We ran DFT (PBEsol) on TiO2:Ga (rutile, 2 Ga_Ti + 1 V_O in 8 f.u.) (lowest-energy configuration sampled, (110) thin film at 0% biaxial epitaxial strain, space group P1, axes referred to ideal rutile with a ≤ b) (remark: not checked against measurements; functionals disagree on whether it's polar; for one orientation of the dopants; undoped rutile TiO2 comes out much too soft; includes local shifts around the defects) and found that its average polar displacement of Ti along a is 0.074 Å, its mean polar off-centring of titanium along the b axis is 0.049 Å and its c component of the average Ti polar displacement is 0.074 Å.

When a chromium substitutional on gallium (Cr_{Ga}) in alpha-gallia (No. 167) is calculated with r2SCAN with HSE06 band edges (remark: less sure for a partly filled d or f shell; the host's gap may be too narrow; this method missed its lab check), the E(3+/2+) - E_VBM is 0.90 eV, the E_CBM - E(3+/2+) is 3.73 eV, the E(2+/1+) - E_VBM is 1.23 eV, the E_CBM - E(2+/1+) is 3.41 eV, the E(1+/0) - E_VBM is 1.90 eV and the E_CBM - E(1+/0) is 2.73 eV.

We ran optB88-vdW//r2SCAN+rVV10 on the reaction NH2* + CF3COOH → O2CCF3* + NH3 on amorphous Si3N4 film surface with NH2 and NH site densities of 4.3 and 4.3 nm⁻², respectively (1.16 nm² periodic slab model) (remark: not checked against measurements; its edge-sharing tetrahedra may be unusually reactive; one patch of a glass that a learned potential made; the slab has a lower form) and found that its reaction energy with the products still adsorbed, referenced to the separated reactants is -1.35 eV, its overall reaction energy, separated reactants to separated products is -0.83 eV and its reaction energy for desorption of the gaseous product is 0.53 eV.

When the acid dissociation equilibrium [Au(NH3)2(H2O)2]³⁺ ⇌ [Au(NH3)2(OH)(H2O)]²⁺ + H⁺ in water is calculated with ωB97M-V/SMD//B3LYP-D4 with no outer waters and a literature proton hydration energy (remark: this method missed its lab check; the method's mean absolute error on like measurements is 4.1 log units), the dissociation constant (pKa, 25 °C) is -12.7 and the standard molar Gibbs energy of reaction at 25 °C is -72.6 kJ/mol.

When the elementary step Mo(CO)5* + * → Mo(CO)4* + CO* on Mo(111) is calculated with rev-vdW-DF2, the breaking Mo-C bond distance at the TS is 2.75 Å, the modulus of the imaginary harmonic frequency of the transition structure on a rigid slab is 68 cm^-1, the net atomic Bader charges summed over the adsorbate in the transition state is -2.92 e and the ZPE(TS) − ZPE(reactant state) is 0.03 eV.

When Br-substituted 2H-WS2 (P63/mmc, 1.56% of S replaced, N_Br = 5.7×10²⁰ cm⁻³) (layered bulk, neutral dopants in a periodic supercell, undoped r2SCAN+rVV10 lattice parameters, without SOC) is calculated with r2SCAN on r2SCAN+rVV10 geometries (remark: the same calculation in HSE06 missed its lab check), the calculated bandgap shift upon doping, measured between the host-like band edges is -0.073 eV.

When BaPd2As2 (P4/mmm) (r2SCAN structure) is calculated with r2SCAN with spin–orbit coupling, the resistivity–mean free path product for transport along a, constant-λ approximation is 19.0 ×10⁻¹⁶ Ω m², the (ρ₀λ)_c, constant mean free path is 34.7 ×10⁻¹⁶ Ω m² and the ρλ (constant λ, from direction-averaged σ) is 22.4 ×10⁻¹⁶ Ω m².

When an O atom (bonded to 1 In, 1 Ga and 2 Zn; 2.88 Å from the defect) at an O vacancy (charge 0; the missing O was bonded to 2 In and 2 Zn; nearest metals Zn at 1.6 Å, In at 1.7 Å, In at 2.4 Å, Zn at 2.4 Å and Zn at 3.7 Å) in amorphous 2:1:3 indium-gallium-zinc oxide is calculated with r2SCAN meta-GGA (remark: not checked against measurements; a learned potential made the glass; with the core hole its sign may differ), the initial-state O 1s core-level binding energy shift relative to the O average in the defect-free film is -0.51 eV and the change in the atom's initial-state O 1s binding energy on introducing the defect is 0.02 eV.

We ran r2SCAN meta-GGA on a fluorine substitutional on carbon (F_{C}) in 4H-carborundum (cubic-like C lattice site (k), N↑ − N↓ = 0 at charge +3 and 1 at charge +2 (moments in μB), local-minimum but not lowest-energy structure at charge +3) (remark: one charge is never the lowest (negative U); such barriers missed their lab check, and real ones can be far lower) and found that its hole capture barrier E_b (classical, CCD, initial charge state q = +2) is 0.00 eV and its activation barrier for capture of a hole at charge +2, Marcus model is 0.02 eV.

We ran HSE06 ΔSCF on r2SCAN+rVV10 geometries on a surface Zr atom (bonded to 8 O; 1.9 Å below the adsorbate-free surface's top heavy atom) beside reacted B2H6 (rearranged) on monoclinic ZrO2(-111) hydroxylated to 4.5 bridged OH groups/nm² (adsorbate coverage of 0.75 per nm²) (remark: its lab check passed, but had no case like this; other products may be lower; less sure for a transition metal in a compound) and found that its Zr 3d5/2 binding energy shift relative to the substrate peak is 0.23 eV.

When the loss of one H atom from adsorbed CH3C(CH3)CH3 to the N/Ti-terminated TiN(100) surface, leaving CH3C(CH2)CH3* and H* is calculated with rev-vdW-DF2 (remark: a much lower path may exist), the breaking C-H bond distance at the TS is 1.58 Å, the modulus of the imaginary harmonic frequency of the transition structure on a rigid slab is 733 cm^-1, the net atomic Bader charges summed over the adsorbate in the transition state is -0.39 e and the ZPE(TS) − ZPE(reactant state) is -0.20 eV.

We ran PBEsol on r2SCAN+rVV10 geometries on anatase TiO2 with 1 Pb for Ti and 2 Ta for Ti in 8 formula units (lowest arrangement found, stress-free, space group P2, the ideal anatase cell's axes a ≤ b) (remark: not checked against measurements) and found that its average Born effective charge of Pb along the a axis is 3.09 e, its average Pb Born charge Z* parallel to b is 3.09 e, its mean Born effective charge Z*_cc of Pb is 3.80 e, its average Born effective charge of O along the a axis is -3.03 e, its average O Born charge Z* parallel to b is -3.03 e and its mean Born effective charge Z*_cc of O is -2.72 e.